| formula | space group | system | theory | remark | result |
|---|---|---|---|---|---|
| bixbyite In2O3 | Ia-3 | Mg on In's site next to Mg on In's site, charge -1, spin 1/2, on the In site with 6 O at a mean 2.18 Å and the In site with 6 O at a mean 2.19 Å, about C1 symmetry, nucleus: Mg with 6 O at 2.10 to 2.18 Å, part of the defect, 2.1 Å from the atom with the most spin | DD-PBE0 on HSE06 geometries | this charge is never the stable one | spin density integrated over the atom's Voronoi cell -0.007 electrons |
| wurtzite BeO | P63mc | Li on Be's site next to a vacancy of O, charge -1, atom: Li with 3 O at 1.83 to 1.85 Å, part of the defect | r2SCAN | leaves out electrons in basins with no nucleus | ground-state Bader charge of Li 0.81 e |
| amorphous Ga-Zn oxide (Ga:Zn = 5:1) | - | Ga atom (neighbours O at 1.85, 1.85, 1.86 and 1.92 Å; nearest metal Ga at 2.81 Å; 1.89 Å from the defect) at an O vacancy (charge +2; the missing O was bonded to 3 Ga; nearest metals Ga at 1.9 Å, Ga at 2.6 Å, Ga at 2.8 Å, Ga at 3.0 Å and Ga at 3.0 Å) | HSE06 ΔSCF on r2SCAN geometries | not checked against measurements; a learned potential made the glass; includes a lasting rearrangement of the glass; without the cell's charged background, about 0.2 eV higher per unit of positive charge | Ga 2p core-level shift (CLS) from the mean Ga binding energy in the pristine film 0.38 eV |
| InAs (111)B (clean, 2x2 reconstruction) | - | reaction Sb2(g) → Sb2* (adsorption of a growth species), 1.92 nm² cell | r2SCAN+rVV10 | not checked against measurements; a bond of the slab itself opens | reaction energy for adsorption (negative if exothermic) -1.45 eV |
| Ru(acac) adsorbed on Al-terminated RuAl(100) precovered with 13.6 O per nm² | - | 1.61 nm² cell, acac: acetylacetonate | rev-vdW-DF2 | this method missed its lab check on clean surfaces; the surface itself rearranges; the layer rearranges into a lower form than its reference; an adsorbed atom has sunk below the surface; the layer has a lower arrangement that the search missed; the search may have missed a lower arrangement of the layer; may include a further rebuilding of the surface | formation energy w.r.t. Ru(s) + CH$_4$(g) + H$_2$O(g) + H$_2$(g) 3.73 eV |
| OH-terminated m-ZrO$_2$($\bar{1}$11) (4.5 bridging OH nm⁻²) | - | surface O atom (bonded to H and Zr, and to Zn of the adsorbate; 0.4 Å above the adsorbate-free surface's top heavy atom) beside intact adsorbed ZnEt2, coverage 0.75 per nm² | r2SCAN ΔSCF on r2SCAN+rVV10 geometries | its lab check passed, but had no case like this; a bond of the surface opens | E$_B$(O 1s) (adsorbate-free surface E$_{vac}$ = 0, calibrated to one experimental line) 535.93 eV; O 1s BE shift from the substrate signal 1.27 eV; ΔBE_initial(O 1s) vs. substrate peak 0.24 eV; final-state term of ΔE$_B$(O 1s) relative to the substrate peak 1.03 eV |
| In-Ga-Zn oxide (amorphous, 3:2:1 metal atomic ratio) | - | O atom (bonded to 4 In at 2.14 to 2.44 Å), defect-free, quenched sample 4 | HSE06 on r2SCAN geometries | such values missed their lab check; a learned potential made the glass | ¹⁷O quadrupolar coupling constant C_Q 3.45 MHz |
| In-Ga-Zn oxide (amorphous, 2:1:1 metal atomic ratio) | - | Zn atom (neighbours O at 1.90, 1.92 and 2.15 Å; H at 1.70 Å; nearest metal In at 2.88 Å; 1.7 Å from the defect) at an O vacancy holding one H (charge -1; as H on metal; the missing O was bonded to 3 In and 1 Zn; nearest metals Zn at 1.7 Å, In at 1.9 Å, In at 2.0 Å, In at 2.4 Å and Ga at 3.7 Å) | HSE06 ΔSCF on r2SCAN geometries | not checked against measurements; a learned potential made the glass; it may ionize in a larger cell; metals trap two of the electrons, and in HSE06 such forms are almost never as stable as charge +1; without the cell's charged background, about 0.2 eV higher per unit of positive charge | Zn 2p core-level shift (CLS) from the mean Zn binding energy in the pristine film 0.01 eV |
| ordered Hf$_{0.5}$Zr$_{0.5}$O$_2$ | Pc, #7 | Ag$_{\mathrm{Hf}}$ defect, net spin 1 μB at charge -2 and 0 μB at charge -3 | HISS + one-dimensional multiphonon theory with HSE06 coupling | the host also self-traps holes; from an extrapolated curve; other routes probably dominate; depends on where the coupling is taken; such values missed their lab check badly, and real capture can be far faster | hole-capture cross section of the -3 charge state at 300 K, direct multiphonon process 7.4e-24 cm² |
| third transition state in the aqueous cleavage of the Ge-Ge bond of Ge(OH)3-GeH3 (a cluster model of germanium) by HF2⁻ with NH4⁺ | - | 3 further explicit waters, etchant at 1 mol/L, its parts already together, associative path; at this point: H transfer | ωB97M-V/SMD//B3LYP-D4 | - | IAO-derived charge of the germanium center 1.81 e; IAO charge on the leaving Ge -0.17 e |
| orthorhombic Ni$_2$Si | Pnma, #62 | Ta$_{\mathrm{Si}}$ defect, rich limits set by the pure elements or spontaneous vacancies, ignoring other compounds | r2SCAN | not checked against measurements | dissolution energy of Ta from bulk Ta (Ni-rich) 0.08 eV; dissolution energy of Ta from bulk Ta (Si-rich) 1.66 eV |
| hydroxylated α-cristobalite SiO$_2$(101) (single silanols, 4.9 OH/nm²) | - | band of the scissor of CH2 bonded to C and O (3 modes per cell) at the reacting site after the step O-H* + Hf(OEt)4 → O-Hf(OEt)3* + EtOH, 1.6 nm² cell | PBEsol | such values missed their lab check in r2SCAN+rVV10; the product may have lower forms | intensity-weighted mean harmonic frequency 1439 cm-1 |
| Cl-substituted a-InGaZnO$_4$ (initially bare, 7.7 O nm⁻² replaced, 2 Cl for each) | - | 1.16 nm² cell | r2SCAN+rVV10 | a rebuilt layer, which a real surface needn't reach; from a provisional projection; one patch of a glass that a learned potential made | ⟨ICOHP⟩ of intact Zn–O back bonds before modification (lifted surface Zn bearing 3 added Cl) -2.26 eV; post-modification average ICOHP of the intact back-bonds to O from a raised surface Zn coordinated to 3 added Cl -2.01 eV |
| Co diffusion along the coincidence interface of Cu(111) with N-terminated wurtzite AlN(000-1) | - | matched at 13:9 surface cells, rotated by 13.9°, AlN strained by -2.2% and -2.2% | PBEsol | the same calculation in r2SCAN missed its lab check; an idealized interface; the cell's two interfaces act on each other across the thin layer | segregation energy from the energetically most favorable site in bulk copper (negative if exothermic) -0.03 eV |
| wurtzite GaN | P63mc | Be on Ga's site next to Mg on Ga's site, charge -1, spin 1/2, about C1 symmetry, nucleus: N with 1 Be at 1.83 Å and 3 Ga at 1.94 to 1.96 Å, 2.79 Å from the atom with the most spin | r2SCAN on HSE06 geometries | - | spin density integrated over the atom's Voronoi cell 0.117 electrons |
| hexagonal La$_2$O$_3$ | P$\bar{3}$m1, #164 | C$_{\mathrm{La}}$ defect, net spin 2 μB at charge +3 and 1 μB at charge +2 | HISS | the same atoms are lower as another defect; from an extrapolated curve; such barriers missed their lab check, and real ones can be far lower | ΔE$_b$ for electron capture, q = +3 (classical, from potential energy curves along the configuration coordinate) 2.46 eV |
| 4H-SiC | - | Pt$_{\mathrm{i}}$ defect, 4H polytype, charge -1, spin 1/2, about C1 symmetry, nucleus: Si with 4 C at 1.87 to 1.90 Å and 1 Si at 2.54 Å, 2.54 Å from the atom with the most spin | HSE06 | the isotropic part lacks core polarization | weakest principal silicon-29 hyperfine coupling -31.5 MHz; ²⁹Si principal hyperfine coupling constant (intermediate in magnitude) -31.8 MHz; largest-magnitude principal component of A(²⁹Si) -33.3 MHz |
| gaseous Cr(CO)5(PF3)⁻ | - | doublet, anion of: pentacarbonyl(trifluorophosphine)chromium | ωB97X-D3(BJ) | - | minimum center–ligand bond length r(Cr–C) 1.849 Å; longest Cr–C distance from the central atom to a ligand 1.887 Å; Cr–P interatomic distance 2.362 Å; smallest C–Cr–C bond angle 90 °; widest angle at chromium between two Cr–C bonds 175 °; smallest carbon–chromium–phosphorus angle 86 ° |
| a-Al$_2$O$_3$ with OH (reconstructed) + 5.4 HF nm⁻² | - | recoil ejection of H2O from the surface, kick along the outward normal to the group H2O as a whole, which has no covalent bonds to the surface and whose O lies 0.96 Å below the highest atom, 1.11 nm² cell at 0 K, one trajectory after a recoil of 1.136 eV | r2SCAN molecular dynamics | may be off, as the trajectory didn't conserve energy well; a learned potential made the glass | magnetization integrated over the atomic spheres of the H$_2$O at 16.3 fs 0.00 μB; magnetization integrated over the atomic spheres of the H$_2$O at 32.8 fs 0.00 μB; magnetization integrated over the atomic spheres of the H$_2$O at 52.3 fs 0.00 μB; magnetization integrated over the atomic spheres of the H$_2$O at 74.8 fs 0.00 μB; magnetization integrated over the atomic spheres of the H$_2$O at 98.8 fs 0.00 μB; magnetization integrated over the atomic spheres of the H$_2$O at 125.8 fs 0.00 μB |
| gas-phase dissociative electron attachment e⁻ + AsMe2(OtBu) → AsMe2⁻ + OtBu | - | - | ωB97M-V//ωB97X-D3(BJ) | not checked against measurements | reaction threshold energy from thermochemistry at 0 K 2.47 eV |
| clean GaN(0001) 2x2, Ga adatom model | - | neutral S atom on N's site, 1.05 nm² cell | rev-vdW-DF2//r2SCAN+rVV10 | r2SCAN+rVV10 missed its lab check; may include the trapping of the dopant's carrier; the polar slab has an unscreened field | E$_{seg}$(6→2), negative = favourable -1.31 eV; E$_{seg}$(6→4), negative = favourable -0.41 eV |
| trigonal Cu$_2$Al$_3$ | P$\bar{3}$m1, #164 | free-standing wire, 0.48 nm across and running along [10$\bar{1}$0],, 9 atoms per repeat, as Al5Cu4 | PBEsol on rescaled r2SCAN geometries | partly reconstructed from the ideal cut | density of states at the Fermi level 0.286 states/(eV atom) |
| wurtzite AlN | P63mc | C on N's site next to C on N's site, charge +3, spin 1/2, about Cs symmetry, nucleus: Al with 4 N at 1.87 to 1.91 Å, 3.8 Å from the atom with the most spin, mean of 2 alike | HSE06 | - | ²⁷Al C$_Q$ -3.10 MHz; asymmetry parameter η 0.59; spin density integrated over the atom's Voronoi cell 0.002 electrons; net p-electron spin within the atom's projector augmented-wave sphere 0.001 electrons |
| cubic InP | F$\bar{4}$3m, #216 | In_P at the P core of the 90° Shockley partial dislocation, Burgers vector 1/6⟨112⟩, line along ⟨110⟩, glide plane (111), core structure: glide set, with the double-period reconstruction, one defect per 16.7 Å of line | HSE06 on r2SCAN geometries | the same calculation in r2SCAN missed its lab check in Si | defect–dislocation binding energy at midgap E$_F$, q = 0 at the core and q = +1 in the bulk, positive for attraction 2.14 eV; defect–dislocation interaction energy at defect charge q = 0, with attraction counted as positive 2.19 eV; defect–dislocation interaction energy at defect charge q = -1, with attraction counted as positive 2.18 eV; defect–dislocation interaction energy at defect charge q = -2, with attraction counted as positive 2.36 eV |